Within PBEsol on HSE06 geometries, an O vacancy (charge 0; 0.2 Å into the amorphous SiO2 from the interface; nearest its centre are Si at 1.3 Å, Si at 1.4 Å and O at 2.2 Å) in a stack of SiO2 on (110)-oriented Si (remark: atoms' shifts narrowly missed their lab check; one small model of the interface) is found to have an initial-state Si 2p binding-energy shift caused by the defect (one atom 3.1 Å from the defect's centre, the higher in value of 2 sorts there) of 0.14 eV, an initial-state O 1s binding-energy shift caused by the defect (one atom 3.3 Å from the defect's centre) of 0.05 eV, an initial-state Si 2p binding-energy shift caused by the defect (one atom 3.4 Å from the defect's centre) of 0.29 eV, an initial-state O 1s binding-energy shift caused by the defect (one atom 3.4 Å from the defect's centre) of 0.05 eV, an initial-state Si 2p binding-energy shift caused by the defect (one atom 3.5 Å from the defect's centre) of 0.06 eV and an initial-state Si 2p binding-energy shift caused by the defect (one atom 3.6 Å from the defect's centre) of -0.06 eV.